Simulation summary

compound & system & theory & remark & enthalpy change from the free reactants at 298 K [kJ/mol] \\
\hline
product complex (PC) for the ligand exchange GaF$_{3}$(g) + GeH$_{4}$(g) → GaHF$_{2}$(g) + GeH$_{3}$F(g) & singlet & PW6B95-D3(BJ)//ωB97X-D3(BJ) & not checked against measurements & -75.2 \\
product-side complex of the gas-phase protolysis Sb(N(CH$_{3}$)$_{2}$)3 + HCOOH = Sb(N(CH$_{3}$)$_{2}$)2(HCOO) + HN(CH$_{3}$)$_{2}$ & singlet & PW6B95-D3(BJ)//ωB97X-D3(BJ) & not checked against measurements & -81.6 \\
reactant complex of the gas-phase oxidative addition Cu(hfac) + N2H4 → Cu(hfac)(NH2)2 & singlet; hfac: hexafluoroacetylacetonate & PBE0-D3(BJ)//ωB97X-D3(BJ) & not checked against measurements & -137.8 \\
the product complex of the gas-phase protolysis MoO2(acac)2 + HCl → MoO2(acac)Cl + Hacac & singlet; Hacac: acetylacetone (enol), acac: acetylacetonate & r²SCAN-D4//ωB97X-D3(BJ) & not checked against measurements & -47.7 \\
pre-reaction complex of the gas-phase protolysis Ir(OH)$_{3}$F$_{3}$ + H$_{2}$O → Ir(OH)$_{4}$F$_{2}$ + HF & quartet & PW6B95-D3(BJ)//ωB97X-D3(BJ) & not checked against measurements; strong spin-orbit coupling is left out & -42.9 \\
pre-reactive complex for the oxidative addition reaction Ru(CH$_{2}$CHCH$_{2}$)$_{2}$ + NH$_{3}$ → RuH(CH$_{2}$CHCH$_{2}$)$_{2}$(NH$_{2}$) in the gas phase & singlet & ωB97M-V//ωB97X-D3(BJ) & not checked against measurements & -93.9 \\
pre-reactive complex for the oxidative addition reaction Pt(CH$_{3}$)$_{2}$(CO) + SiH$_{2}$Cl$_{2}$ → PtH(SiHCl$_{2}$)(CH$_{3}$)$_{2}$(CO) in the gas phase & singlet & PW6B95-D3(BJ)//ωB97X-D3(BJ) & not checked against measurements & -46.7 \\
the product complex of the gas-phase protolysis Ta(N(CH3)2)5 + CH3CH(CH3)OH → Ta(CH3CH(CH3)O)(N(CH3)2)4 + HN(CH3)2 & singlet & PW6B95-D3(BJ)//ωB97X-D3(BJ) & not checked against measurements & -115.6 \\
product complex (PC) for the ligand exchange Ga(CH$_{3}$)$_{3}$(g) + BBr$_{3}$(g) → Ga(CH$_{3}$)$_{2}$Br(g) + BBr$_{2}$CH$_{3}$(g) & singlet & ωB97M-V//ωB97X-D3(BJ) & not checked against measurements & -149.7 \\
reactant complex (RC) for the ligand-exchange reaction SnH$_{3}$Cl + AlH$_{3}$ → SnH$_{4}$ + AlH$_{2}$Cl in the gas phase & singlet & PBE0-D3(BJ)//ωB97X-D3(BJ) & not checked against measurements & -53.7 \\
the product complex of the gas-phase ligand exchange Nb(N(CH3)2)5 + AlH(CH3)2 → NbH(N(CH3)2)4 + Al(N(CH3)2)(CH3)2 & singlet & PBE0-D3(BJ)//ωB97X-D3(BJ) & not checked against measurements & -166.8 \\
product complex of the gas-phase ligand exchange Rh(acac)(cod) + SiH(CH3)3 → RhH(cod) + Si(CH3)3(OC(CH3)(CHC(CH3)(O))) & singlet; acac: acetylacetonate, cod: 1,5-cyclooctadiene & r²SCAN-D4//ωB97X-D3(BJ) & not checked against measurements & 22.3 \\